Calculated properties

| formula | symmetry | method | result |
|---|---|---|---|
| Ag5Cu | P-3m1 | r2SCAN | density of states within about 0.2 eV of the Fermi level 0.260 states/eV per atom; Drude plasma energy (mean over directions) 9.020 eV; Drude plasma energy (in the basal plane) 9.085 eV; Drude plasma energy (along c) 8.888 eV; resistivity times mean free path, ρλ (mean over directions) 8.528 10⁻¹⁶ Ω m²; resistivity times mean free path, ρλ (in the basal plane) 8.373 10⁻¹⁶ Ω m² |
| ZrTiCo2Cu2In2 | No. 115 | PBEsol | density of states within about 0.2 eV of the Fermi level 0.909 states/eV per atom |
| BaCaLa2Cu intermetallic | No. 123 | PBEsol | density of states within about 0.2 eV of the Fermi level 1.456 states/eV per atom; shear modulus (Hill average) 12.90 GPa; Young's modulus (Hill average) 33.45 GPa; elastic constant C11 46.92 GPa; elastic constant C12 28.15 GPa; elastic constant C13 11.64 GPa |
| strontium bismuth selenide SrBi2Se6 | No. 162 | r2SCAN | density of states within about 0.2 eV of the Fermi level 0.475 states/eV per atom |